Calculated properties

| crystal | space group | system | method | remark | result |
|---|---|---|---|---|---|
| free-standing slab model of the (100) surface of polar orthorhombic Pmn2_1 HfO2 containing 8 cation layers | - | top and bottom surfaces each with 2 H2O added per 39 Å², Miller indices of the 3.4 × 5.1 × 3.8 Å cell | r²SCAN+rVV10 | not checked against measurements; sensitive to the arrangement of H; the k-mesh can miss a band edge | ionisation energy (mean of both faces) 7.00 eV; electron affinity (mean of both faces) 2.52 eV; calculated band gap (counting any surface states) 4.47 eV |
| GaP | - | interstitial C, charge state +1, 1 unpaired electron, free-carrier scattering neglected, defect concentration 1 × 10²⁰ cm⁻³, T = 300 K, RTA | PBEsol (partly with r²SCAN force constants) + T-matrix and Boltzmann transport | the same calculation in r2SCAN missed its lab check on dopants that give free carriers; the defect's scattering is probably a little low; leaves out scattering by the defect's spin or reorientation; from a small supercell, whose images affect the defect strongly | phonon frequency (below which 50% of the heat is carried) 1.3 THz; phonon mean free path (below which 50% of the heat is carried) 470 nm |
| ordered GeSe0.75S0.25 | No. 2 | Sc substituting for Ge, ordered alloy, host site 2i (neighbors: 1 × S, 2 × Se, ⟨d⟩ = 2.53 Å) | DD-RSH-CAM | a less sure level; may be too deep; less sure for a partly filled d or f shell; this method missed its lab check | transition level above valence band (+1/0) 1.22 eV; transition level below conduction band (+1/0) 0.19 eV |
| bare rutile TiO2(110) | - | reaction Si2Cl6 → SiCl3* + SiCl3* (dissociative adsorption; SiCl3 = trichlorosilyl), 1.15 nm² cell | HSE06-D3(BJ)//r²SCAN+rVV10 | not checked against measurements; sensitive to the slab's thickness | reaction energy (from the separated reactants to the product) -2.22 eV |
| hydrogenated amorphous silicon carbide (SiC:H) with 42% H (modelled as Si40C44H60) | - | reaction Si-C + CH3OH → Si-OCH3 + H-C of one molecule with one Si-C bond, at one 1.91 Å bond picked for a low transition state, with the attacked Si bonded to 1 H and 3 C, and the leaving C to 1 H and 3 Si at angles of 101°, 103° and 131° to the bond | r²SCAN+rVV10 | the glass is a bond-switching model | calculated gap of the cell at Γ (before the molecule comes) 3.07 eV; calculated gap of the cell at Γ (with the molecule beside it, before it reacts) 3.06 eV; calculated gap of the cell at Γ (at the transition state) 3.00 eV; calculated gap of the cell at Γ (in the product) 3.08 eV |
| pristine GaN(10-10) | - | F atom (bonded to Ga of the surface; F-surface Ga 1.75 Å) of reacted SF6 (split into F3S (on N), F (on N) and 2 × F (on Ga)), adsorption density 1.01 nm⁻² | r²SCAN on r²SCAN+rVV10 geometries | other products may be lower | Bader charge of F (ground state) -0.72 e; Bader charge of F (with the core hole, counting its charge) 0.03 e; adsorbate's gain of Bader electrons with the core hole (which overstates the charge transfer) 0.21 |
| P at the coincidence interface of W(001) with TiN(001) | - | one solute atom per 0.80 nm², matched at 8:9 surface cells, rotated by 45°, TiN strained by -0.2% and -0.2% | DFT-r2SCAN | this method missed its lab check; an idealized interface, with no sites tried inside the TiN | Rice-Wang change in the work of separation per solute atom (negative if embrittling) (solute on the TiN fracture surface) 1.82 eV; change in the work of separation per area (solute on the TiN fracture surface) 0.36 J/m² |
| H-saturated Si(100)-2×1 (two H per dimer, one on each Si) | - | band of the C-H stretch of CH bonded to two C and Hf (8 modes per cell) at the reacting site after the step Si-H* + Hf(MeCp)2Me(OMe) → Si-Hf(MeCp)2(OMe)* + CH4, 1.2 nm² per periodic cell | rev-vdW-DF2 | not checked against measurements; the product may have lower forms | infrared intensity (per cell, field normal to the surface) 2.9 km/mol |
| W(110) with one threefold-site O atom per two top-layer W atoms (2×1 periodicity) | - | C atom (in CH3; bonded to 3 H, and to 3 W of the surface) of the adsorbed product of the step AlMe3 → AlMe2* + Me*, adsorption density 0.88 nm⁻² | r²SCAN ΔSCF on r²SCAN+rVV10 geometries | its lab check passed, but had no case like this; the product may have lower forms | core-level C 1s binding energy (from the Fermi level, calibrated to one measured line) 283.90 eV |
| the aqueous cleavage of the Si-H bond of SiH-H on an edge of a ten-atom cage cut from silicon and capped with H, as on a (100) face (a cluster model of silicon) by HF with H3O⁺ | - | 3 further explicit waters, etchant at 1 mol/L, its parts already together, direct path with no adduct | ωB97M-V/SMD//B3LYP-D4 | this method missed its lab check | gas-phase electronic part of the Gibbs energy barrier at 25 °C 41.1 kJ/mol; continuum solvation part of the Gibbs energy barrier at 25 °C 0.1 kJ/mol; zero-point part of the Gibbs energy barrier at 25 °C 1.5 kJ/mol; thermal enthalpy part of the Gibbs energy barrier at 25 °C 1.2 kJ/mol; entropic (-TΔS) part of the Gibbs energy barrier at 25 °C 54.9 kJ/mol |
| (01-12) GaF3 with one additional GaF3 unit | - | reaction Ga* + 3 F* + 3 HNMe2(g) → Ga(NMe2)3(g) + 3 HF(g) at the added Ga atom (originally bonded to 6 F), 2.01 nm² slab cell | ωB97M-V//r²SCAN+rVV10 | r2SCAN+rVV10 missed its lab check on which materials etch | overall reaction energy per atom removed 4.22 eV |
| Ta adatom on Ir(110) | - | - | transition-state theory on r²SCAN+rVV10 with PBEsol's prefactor | this method missed its lab check on barriers; the program warned about an electronic state; the slab's magnetism may be an artefact | rate per path of hopping in the second easiest direction (25 °C) 8.1e-26 s⁻¹; rate per path of hopping in the second easiest direction (100 °C) 2.5e-18 s⁻¹; rate per path of hopping in the second easiest direction (250 °C) 8.6e-10 s⁻¹; rate per path of hopping in the second easiest direction (400 °C) 4.7e-05 s⁻¹ |
| interstitial H near the interface of Hf0.5Zr0.5O2/SiO2 on Si(001) | - | 0.7 Å into the amorphous SiO2 from interface 2, the first interface of SiO2 with Hf0.5Zr0.5O2, bonded to 1 O at charge +1, bonded to 1 Hf + 1 Zr at charge -1 | DFT-HSE06 | one site in one model; the H stays a proton, with its electrons on the stack's own atoms | net spin moment (charge state 0) 1 μB; length of the H atom's shortest bond, to O (charge state 0) 0.975 Å; intrinsic atomic orbital (IAO) charge of the H atom (charge state 0) 0.41 e; largest Hirshfeld spin of one atom, on Hf (charge state 0) 0.41 μB |
| Pt atom dissolved interstitially in amorphous Ta75Si25 | - | geometry-optimized from the largest cavities, site average | DFT-r2SCAN | not checked against measurements; a learned potential made the glass | solution energy (against bulk Pt) -0.07 eV |
| the reaction Al(hfac)I2* → AlI2* + hfac* on Al/Cu-terminated η2-CuAl(001) (axes b < c < a) | - | hfac: hexafluoroacetylacetonate | optB88-vdW//rev-vdW-DF2 | the same calculation in rev-vdW-DF2 missed its lab check; DFT didn't follow the whole path | activation barrier from the adsorbed reactant 0.57 eV; energy of the transition state relative to the gas-phase reactant -2.66 eV |
| ordered Mg0.25Zn0.75Se | No. 215 | Ag substituting for Mg, ordered alloy | DD-RSH-CAM | this method missed its lab check | highest stable charge 1 e; lowest stable charge -1 e |